Calculated properties

RPBE run on tetragonal ordered Ge0.5Si0.5S2 [#82], +3.6% [110] uniaxial strain finished: total energy per atom referenced to zero strain = 1.889 meV per atom, longitudinal stress in uniaxial tension (+) or compression (−) = 0.816 GPa
PET-OMat-S (machine-learned potential) run on ordered Sn0.75Ge0.25S2, sheet, uniaxial strain εxx = +1%, x ∥ shortest lattice vector finished: total energy per atom referenced to zero strain = 0.743 meV per atom, σ2D (uniaxial, tensile positive) = 0.616 N/m
MACE-MPA-0 (machine-learned potential) run on tetragonal Co2PdPtCu4 [#99], (001) in-plane biaxial strain of -0.75% finished: total energy per atom referenced to zero strain = 0.747 meV per atom, average in-plane normal stress (+ tensile, − compressive) = -1.279 GPa
PET-OMAD-S+D3(BJ) (machine-learned potential) run on monoclinic Ge2SiN4 [#6], -1% [010] uniaxial strain finished: total energy per atom referenced to zero strain = 1.421 meV per atom, longitudinal stress in uniaxial tension (+) or compression (−) = -3.953 GPa
MACE-MPA-0 (machine-learned potential) run on rhombohedral ordered PbTe0.5S0.5 [#166], +1% [11-20] uniaxial strain finished: total energy per atom referenced to zero strain = 0.426 meV per atom, longitudinal stress in uniaxial tension (+) or compression (−) = 0.441 GPa
GGA-PBEsol run on double perovskite LiSr2ReO6 [#225], +3% [111] uniaxial strain finished: total energy per atom referenced to zero strain = 5.354 meV per atom, longitudinal stress in uniaxial tension (+) or compression (−) = 4.720 GPa
SevenNet-0 (machine-learned potential) run on rhombohedral Sc2InAlO6 [#146], (0001) in-plane biaxial strain of +1% finished: total energy per atom referenced to zero strain = 2.460 meV per atom, average in-plane normal stress (+ tensile, − compressive) = 3.460 GPa
GGA-PBEsol run on orthorhombic NbMoO5 [#38], under biaxial strain of +2.4% in the (001) plane, other dimensions fixed (remark: doubtful) finished: total energy per atom referenced to zero strain = 25.24 meV per atom
GGA-PBEsol run on In2GaAlO6 [Cm], +6.75% shear strain between [001] and [010] finished: total energy per atom referenced to zero strain = 5.488 meV per atom, σ_shear = 2.234 GPa
PET-MAD-S 1.6 (machine-learned potential) run on TiNbN2 [P4/mmm], +0.5% uniaxial strain along [110] finished: total energy per atom referenced to zero strain = 0.383 meV per atom, longitudinal stress in uniaxial tension (+) or compression (−) = 2.434 GPa
WC run on GeSc2Se2Te2 [I-4m2], -1.2% biaxial strain in the (001) plane finished: total energy per atom referenced to zero strain = 4.087 meV per atom, average in-plane normal stress (+ tensile, − compressive) = -2.036 GPa
PET-OMAD-S (machine-learned potential) run on trigonal HfW2Mo3N6 [#164], under biaxial strain of +2.25% in the (11-20) plane, other dimensions fixed finished: total energy per atom referenced to zero strain = 25.11 meV per atom, average in-plane normal stress (+ tensile, − compressive) = 16.68 GPa